We ran hybrid DFT (HSE06) on neutral antisite Ge on the As sublattice (GeAs) in monoclinic As1 Be1 Ge1 P1 in Cc, #9 (40-atom supercell, elemental reference states) (remark: doubtful: it includes the strain energy of another functional's geometry) and found that its defect formation energy is 1.74 eV.
When a neutral vacancy on the Ge sublattice (VGe) (site 3 of 3) in orthorhombic C1 Ge1 Si2 in Pmm2, #25 (48-atom supercell, elemental reference states) is calculated with hybrid DFT (HSE06) (remark: doubtful: it includes the strain energy of another functional's geometry), the defect formation energy is 0.35 eV.
We ran MACE-MPA-0+D3(BJ) (machine-learned potential) on neutral antisite Ti on the Zr sublattice (TiZr) in monoclinic Se10 Sn2 Ti1 Zr2 in C2/m, #12 (30-atom supercell, elemental reference states) and found that its defect formation energy is 0.69 eV.
When a neutral vacancy on the W sublattice (v_{W}) (next to 1 Ge and 9 Si) in orthorhombic Ge2 Si8 V1 W4 in Fmm2, #42 (45-atom supercell, elemental reference states) is calculated with DFT (r2SCAN), the defect formation energy is 3.43 eV.
We ran PET-OMat-S (machine-learned potential) on neutral antisite Sc on the Ga sublattice (ScGa) in hexagonal Ga3 Sb3 Sc10 in P-62m, #189 (32-atom supercell, elemental reference states) and found that its defect formation energy is 2.65 eV.
When a neutral Y vacancy (next to 4 Bi and 2 S) in Y5Bi4S in I4/m (30-atom cell, from the pure elements) is calculated with r²SCAN+SOC (remark: doubtful: it includes the strain energy of another functional's geometry), the defect formation energy is 2.12 eV.
When a neutral vacancy on the Ga sublattice (VGa) in hexagonal Ga1 N3 Zr4 in P63/mmc, #194 (48-atom supercell, elemental reference states) is calculated with DFT (r2SCAN), the defect formation energy is 3.06 eV.
We ran hybrid DFT (HSE06) on a neutral In vacancy (4-fold site) in In2CuAu3Sn3 in P3m1 (36-atom cell, from the pure elements) (remark: doubtful: it includes the strain energy of another functional's geometry) and found that its defect formation energy is 0.85 eV.
When a neutral vacancy on the Se sublattice (VSe) (site 2 of 2) in trigonal Cd6 S1 Se5 in P31m, #157 (36-atom supercell, elemental reference states) is calculated with hybrid DFT (HSE06), the defect formation energy is 3.19 eV.
We ran DFT-PBEsol on a neutral vacancy on the Li sublattice (VLi) in cubic Ba2 Li1 O6 Pt1 in Fm-3m, #225 (40-atom supercell, elemental reference states) and found that its defect formation energy is 4.64 eV.
When a neutral Zr vacancy (site 2 of 2) in Hf3Zr4N7 in R3 (28-atom cell, from the pure elements) is calculated with mBEEF (remark: doubtful: it includes the strain energy of another functional's geometry), the defect formation energy is 1.65 eV.
When a neutral vacancy on the Al sublattice (VAl) (next to 9 Al, 2 La and 1 Pd) in triclinic Al11 La1 Pd1 in P-1, #2 (26-atom supercell, elemental reference states) is calculated with DFT (r2SCAN), the defect formation energy is 0.58 eV.
When neutral antisite In on the La sublattice (InLa) (next to 3 Ge and 4 In) in orthorhombic Ge1 In1 La2 in Amm2, #38 (28-atom supercell, elemental reference states) is calculated with DFT (r2SCAN), the defect formation energy is 1.29 eV.
We ran hybrid DFT (HSE06) on a neutral vacancy on the Al sublattice (VAl) (12-fold site) in triclinic Ag1 Al3 Ga4 in P-1, #2 (32-atom supercell, elemental reference states) (remark: doubtful: it includes the strain energy of another functional's geometry) and found that its defect formation energy is 0.11 eV.
When a neutral La vacancy (next to 2 Ge, 1 P and 3 Te) in La6GeP2Te3 in P-1 (36-atom cell, from the pure elements) is calculated with DFT (r2SCAN), the defect formation energy is 4.14 eV.
We ran DFT-PBEsol on a neutral Ta-on-Hf antisite in HfTa5C6 in P-3m1 (48-atom cell, from the pure elements) and found that its defect formation energy is 0.75 eV.
We ran DFT (r2SCAN) on a neutral vacancy on the Sc sublattice (VSc) in tetragonal Fe1 Ge1 Sc1 in P4/nmm, #129 (24-atom supercell, elemental reference states) and found that its defect formation energy is 3.24 eV.
When neutral antisite Fe on the Al sublattice (FeAl) (14-fold site) in tetragonal Al8 Fe4 Nd1 in I4/mmm, #139 (26-atom supercell, elemental reference states) is calculated with DFT (r2SCAN) (remark: doubtful: it includes the strain energy of another functional's geometry), the defect formation energy is 0.61 eV.
When a neutral vacancy on the Sn sublattice (VSn) in orthorhombic Ag2 Ra1 S4 Sn1 in I222, #23 (32-atom supercell, elemental reference states) is calculated with OFR2 (remark: doubtful: it includes the strain energy of another functional's geometry), the defect formation energy is 5.28 eV.
When neutral antisite Te on the Se sublattice (TeSe) in monoclinic ordered SnSe0.25Te0.75 in P2/c, #13 (32-atom supercell, elemental reference states) is calculated with PET-OMAD-S (machine-learned potential), the defect formation energy is 0.25 eV.
When a neutral vacancy on the Ba sublattice (VBa) (site 2 of 2) in rhombohedral Ba2 Cu1 Ni1 in R3m, #160 (28-atom supercell, elemental reference states) is calculated with DFT (LDA) (remark: doubtful: it includes the strain energy of another functional's geometry), the defect formation energy is 2.12 eV.
When a neutral Y vacancy (next to 8 Co, 4 P and 4 Si) in Y2Co4Si3P in P4mm (40-atom cell, from the pure elements) is calculated with DFT-PBEsol, the defect formation energy is 4.55 eV.
When neutral antisite Si on the Ru sublattice (SiRu) in orthorhombic Mg1 Ru1 Si4 in Fmmm, #69 (24-atom supercell, elemental reference states) is calculated with DFT (r2SCAN), the defect formation energy is 5.76 eV.
We ran PET-OMat-S (machine-learned potential) on a neutral vacancy on the Si sublattice (VSi) (site 1 of 3) in tetragonal C5 Ge1 Si6 in P-4m2, #115 (48-atom supercell, elemental reference states) (remark: doubtful: a label or description may not fit the structure that was computed) and found that its defect formation energy is -2.14 eV.
We ran SOGGA11 on a neutral Ga-on-Sb antisite (site 4 of 4) in In5GaAs2Sb4 in P1 (36-atom cell, from the pure elements) (remark: doubtful: it includes the strain energy of another functional's geometry) and found that its defect formation energy is 0.79 eV.
When neutral antisite La on the Ir sublattice (LaIr) in trigonal Ir1 La1 Sr1 in P3m1, #156 (27-atom supercell, elemental reference states) is calculated with r²SCAN+SOC (remark: doubtful: it includes the strain energy of another functional's geometry), the defect formation energy is 1.80 eV.
We ran N12 on a neutral vacancy on the Pt sublattice (VPt) (site 1 of 2) in braggite (PdPt3S4) (32-atom supercell, elemental reference states) and found that its defect formation energy is 1.92 eV.
When a neutral vacancy on the Pd sublattice (VPd) (14-fold site) in rhombohedral Mg1 Pd4 Ti2 Zn1 in R-3m, #166 (32-atom supercell, elemental reference states) is calculated with hybrid DFT (HSE06) (remark: doubtful: it includes the strain energy of another functional's geometry), the defect formation energy is 2.02 eV.
We ran MS0 on a neutral vacancy on the Ti sublattice (VTi) in tetragonal Mg1 Pd1 Ti1 in P4/nmm, #129 (54-atom supercell, elemental reference states) (remark: doubtful: it includes the strain energy of another functional's geometry) and found that its defect formation energy is 3.55 eV.
We ran DFT (r2SCAN) on a neutral Hf vacancy in MnHfF6 in Fm-3m (32-atom cell, from the pure elements) (remark: doubtful) and found that its defect formation energy is 14.18 eV.
We ran DFT (LDA) on a neutral vacancy on the Si sublattice (VSi) (site 5 of 5) in γ-Ni31Si12 (Si-rich limit, 43-atom supercell) (remark: doubtful: it includes the strain energy of another functional's geometry) and found that its defect formation energy is 3.27 eV.
When a neutral O interstitial defect (O_{i}) in tetragonal Al3 Cu1 Ru1 in I4mm, #107 (25-atom supercell, elemental reference states) is calculated with DFT (r2SCAN) (remark: doubtful), the defect formation energy is -2.42 eV.